DFT results

| compound | symmetry | case | functional | remark | result |
|---|---|---|---|---|---|
| β-Ga2O3 | - | Al–O complex (Al_Ga–O_i), charge 0, on the Ga site with 6 O at 1.94 to 2.07 Å and the O site with 3 Ga at 1.84 to 1.94 Å, atom: O with 1 O at 1.46 Å and 1 Ga at 1.92 Å, part of the defect | PBEsol ΔSCF on r²SCAN geometries | such values missed their lab check | O 1s BE shift referenced to the mean over O sites in the pristine host 1.03 eV |
| wurtzite ZnO | P63mc | interstitial Cu | DD-RSH-CAM | a lower state may be missing; this method missed its lab check on levels | 0–0 transition energy for hole capture starting from charge state +1 2.58 eV; relaxation energy for hole capture in charge state +1 1.37 eV; E_em (radiative h⁺ capture, initial charge +1) 1.21 eV; spectral width of the emission at T = 300 K (h⁺ capture, initial q = +1) 0.68 eV |
| second transition state for cleavage of the Si–O bond in the SiO2 cluster model Si(OH)3-OSiF3 by OH⁻ in water | - | 3 further explicit waters, etchant at 1 mol/L, associative path; at this point: Si-O breaks | B3LYP-D4/C-PCM | - | length of the Si–O bond to the leaving group 2.268 Å; imaginary frequency magnitude 173 1/cm |
| HfZrO4 | No. 7 | K interstitial (K_i), atomically ordered alloy, minimum-energy site along the migration pathway | r2SCAN | a rival form or path lies close; not checked against measurements | algebraically smallest eigenvalue of P_ij, the elastic dipole tensor, in the +1 charge state with E_F at the valence-band edge (positive if the crystal expands) 15.3 eV; P_2 (principal elastic dipole components ordered P_1 ≤ P_2 ≤ P_3, positive = expansive), q = +1, E_F = E_VBM 26.3 eV; largest principal value of the elastic dipole tensor in charge state +1 with the Fermi level at the VBM (positive for lattice expansion) 34.0 eV |
| amorphous InGaZnO4 of low density (4.75 g/cm³) | - | Ga atom (bonded to 4 O at 1.81 to 1.91 Å) (the higher in coupling of 2 such), defect-free, quenched sample 2 | LAK on r²SCAN geometries | such values missed their lab check; a learned potential made the glass | ⁷¹Ga quadrupolar coupling constant C_Q 17.9 MHz |
| sinoite (Si2N2O) | - | Al–vacancy complex (Al_Si–V_O), in the q = -1 charge state | r2SCAN | such values missed their lab check; the frozen core may make Si's shifts 10 to 20% too large | initial-state Si 2p core-level binding energy shift relative to the pristine crystal for an atom 2.0 Å from the defect center -1.16 eV; initial-state Si 2p core-level binding energy shift relative to the pristine crystal for an atom 3.1 Å from the defect center -0.89 eV; initial-state Si 2p BE shift vs. pristine bulk (one atom at 3.3 Å from the defect center, lower-valued of 2 distinct environments there) -0.91 eV; initial-state Si 2p core-level shift (CLS, binding-energy scale) from pristine bulk for one atom in the shell 3.3 Å from the defect center, higher in value of the shell's 2 site classes -0.83 eV; initial-state Si 2p core-level binding energy shift relative to the pristine crystal for an atom 3.4 Å from the defect center -0.83 eV; initial-state Si 2p core-level binding energy shift relative to the pristine crystal for an atom 3.5 Å from the defect center -0.83 eV |
| amorphous La2O3/amorphous SiO2 heterostructure | - | Si atom (bonded to 4 O at 1.62 to 1.63 Å; 5.8 Å into the amorphous SiO2 from the interface) in a stack | PBEsol ΔSCF on HSE06 geometries | atoms' shifts narrowly missed their lab check; one small model of the interface; the frozen core made Si's shifts 12% too large in test molecules | Si 2p BE shift (reference: mean peak position inside the amorphous SiO2 film) -0.12 eV; initial-state ΔBE(Si 2p) vs. mean line in the a-SiO2 interior -0.12 eV; core-hole screening contribution to the Si 2p shift with respect to the average line in the interior of the amorphous SiO2 0.00 eV |
| alpha-quartz SiO2 | No. 154 | Nb substitutional on Si (Nb_Si), total spin moment of 2 μB in the -1 charge state and 1 μB in the -2 charge state | DD-r²SCAN | such values missed their lab check | vertical optical ionization energy, electron to the conduction band, initial charge state -2 5.16 eV; vertical emission energy for radiative hole capture at charge state -2 5.42 eV |
| the gas-phase protolysis BCl3 + (CH3)2NNH2 → BCl2NHN(CH3)2 + HCl | - | - | transition-state theory with Eckart tunneling on PW6B95-D3(BJ)//ωB97X-D3(BJ) | the same calculation in ωB97M-V missed its lab check on rates | log₁₀ of the rate coefficient in cm³ molecule⁻¹ s⁻¹ at 100 °C in the high-pressure limit -17.1; log₁₀ of the rate coefficient in cm³ molecule⁻¹ s⁻¹ at 200 °C in the high-pressure limit -16.6; log₁₀ of the rate coefficient in cm³ molecule⁻¹ s⁻¹ at 300 °C in the high-pressure limit -16.3; log₁₀ of the rate coefficient in cm³ molecule⁻¹ s⁻¹ at 400 °C in the high-pressure limit -16.0 |
| the reaction MoOCl* → MoCl* + O* on Si-terminated hexagonal MoSi2(10-11) | - | - | harmonic transition-state theory on rev-vdW-DF2 | this method missed its lab check on barriers | log₁₀ of the forward rate constant k_f (s⁻¹) at 200 °C 9.4; log₁₀ of the forward rate constant k_f (s⁻¹) at 300 °C 10.1; log₁₀ of the forward rate constant k_f (s⁻¹) at 400 °C 10.6; log10 k_b (s⁻¹ per site, unit coverages) at 300 °C 9.5 |
| the gas-phase dissociation Ni(O2CH)2⁺ → Ni(O2CH) + O2CH⁺ (rearranged) | - | - | ωB97M-V//ωB97X-D3(BJ) | not checked against measurements | dissociation energy D_0 1.74 eV |
| (110) surface of molybdenum with a 2×1 superstructure of oxygen in threefold hollows at half-monolayer coverage | - | C atom (in C5MoO5; bonded to O and Mo, and to 3 Mo of the surface) of reacted Mo(CO)6 (split into C5MoO5 (on Mo and O) and CO (on Mo)), surface coverage 0.89 nm⁻² | r²SCAN ΔSCF on r²SCAN+rVV10 geometries | its lab check passed, but had no case like this; other products may be lower | E_B(C 1s) (E_F = 0, calibrated to one experimental line) 284.73 eV |
| 4H-SiC | P63mc | P on C's site, 4H polytype, quasi-cubic (k) C site, charge +1, no free-carrier scattering, averaged over directions | HSE06 (partly with r²SCAN force constants) + T-matrix and Boltzmann transport | the same calculation in r2SCAN missed its lab check on dopants that give free carriers; the defect's scattering is probably a little low | number density of defects degrading the 300 K lattice thermal conductivity by 10% 1.2e+19 cm⁻³; number density of defects degrading the 300 K lattice thermal conductivity by 50% 3e+20 cm⁻³ |
| Zr3Al | No. 221 | 0.2 at% Al above stoichiometry | r²SCAN + transition-state theory with r²SCAN vibrations | this method missed its lab check on diffusion in compounds; leaves out a mechanism that could be faster; a lower path may exist | Arrhenius activation energy of the Zr net-transport diffusion coefficient (not the tracer one) at 300 °C 2.97 eV; base-10 logarithm of the net-transport diffusion coefficient of zirconium, as distinct from its tracer value, in cm²/s at 100 °C -41.6; base-10 logarithm of the net-transport diffusion coefficient of zirconium, as distinct from its tracer value, in cm²/s at 300 °C -27.7; base-10 logarithm of the net-transport diffusion coefficient of zirconium, as distinct from its tracer value, in cm²/s at 400 °C -23.8; D_0 of Zr for net transport (not tracer diffusion) 0.03 cm²/s; ΔV* for Zr diffusion (net transport, not tracer) 0.63 atomic volumes |
| GaAs(110) (clean surface) | - | C atom (bonded to O and 2 C; one of 2 alike) of intact adsorbed acetylacetone (enol), surface coverage 0.74 nm⁻² | PBEsol ΔSCF on r²SCAN+rVV10 geometries | its lab check passed, but had no case like this; less sure, as electrons probably drifted into a level that the hole pulls down | carbon 1s ionisation energy referred to the adsorbate-free surface's vacuum level after calibration against a single measured line 291.72 eV |
| RuO(OH) + O⁺ + 2e⁻ channel in the electron ionization of gas-phase RuO2(OH) | - | - | CCSD(T)//ωB97X-D3(BJ) | not checked against measurements; a large triples correction; a ground state's spin is unsure | thermodynamic threshold (T = 0 K) 18.36 eV |
| non-crystalline In–Ga–Zn oxide with [In]:[Ga]:[Zn] = 4:2:3 | - | Zn atom (bonded to 4 O; 3.95 Å from the defect) at interstitial H (charge -1; as H on metal; nearest metals In at 1.9 Å, In at 1.9 Å, Zn at 3.5 Å, Zn at 3.5 Å and In at 3.6 Å) | r2SCAN | such values missed their lab check; a learned potential made the glass; usually not the lowest form at this charge; includes a lasting rearrangement of the glass | ⁶⁷Zn NMR quadrupolar coupling parameter C_Q -24.3 MHz; quadrupolar asymmetry 0.62 |
| bare Ru(0001) | - | O atom (bonded to O, and to 2 Ru of the surface) of intact adsorbed O2, coverage 0.99 per nm² | PBEsol ΔSCF on r²SCAN+rVV10 geometries | not checked against measurements; at best metastable, as a reacted form is lower | ΔBE(O 1s) vs. O bonded to 2 H in gas-phase H2O, after adding the work function Φ of the adsorbate-free surface -3.40 eV |
| gas-phase reaction Zn(NMe2)2 + NH3 → Zn(NH2)(NMe2) + HNMe2 | - | - | transition-state theory on r²SCAN-D4//PBE0-D3(BJ) | not checked against measurements; the saddle lies below the separated products; the barrier from the reactants' complex may be much higher | log10 k_eff (s⁻¹) per molecule at 100 Pa co-reactant pressure and 200 °C 3.2; log10 k_eff (s⁻¹) per molecule at 100 Pa co-reactant pressure and 300 °C 3.1; log10 k_eff (s⁻¹) per molecule at 100 Pa co-reactant pressure and 400 °C 3.1 |
| CH3C(CH2)OH* -> CH3C(CH)OH* + H* on RhSi(011) with the MnP structure, Si-terminated, in the b < a < c setting | - | - | rev-vdW-DF2 | - | C-H separation at the saddle point for the dissociating bond 1.52 Å; imaginary frequency of the transition state (magnitude, rigid slab) 666 1/cm; net atomic Bader charges summed over the adsorbate in the transition state -0.47 e; E_ZPE(TS) − E_ZPE(IS) -0.16 eV |
| the gas-phase dissociation MoO2(NEt2) → MoO2 + NEt2 | - | - | PBE0-D3(BJ)//ωB97X-D3(BJ) | not checked against measurements | BDE at 0 K 3.79 eV |
| interstitial nitrogen impurity at the (101) twin plane of NiSi (MnP prototype) | - | 0.99 solutes per nm² of boundary | RPBE | not checked against measurements; a lower structure may exist | segregation energy from the same sort of site in bulk NiSi (negative if bound) at the most stable site -1.07 eV |
| 3C-GaP | - | Li hopping between interstitial positions, path: the lowest for long-range travel, charge +1 | r2SCAN | not checked against measurements | activation energy for migration under hydrostatic strain, volume change -1.5% 0.668 eV; activation energy for migration under hydrostatic strain, volume change +1.5% 0.632 eV; E_m at -2% biaxial (001) in-plane strain, most favourable orientation 0.674 eV; E_m at +2% biaxial (001) in-plane strain, most favourable orientation 0.620 eV; migration energy at -1% strain under uniaxial stress along [110], most favorable orientation 0.645 eV; migration energy at +1% strain under uniaxial stress along [110], most favorable orientation 0.633 eV |
| O atom loss from gaseous OCH3 to form CH3 | - | parent molecule: methoxy radical | B2GP-PLYP-D3(BJ)//ωB97X-D3(BJ) | not checked against measurements | BDE at 0 K 3.74 eV |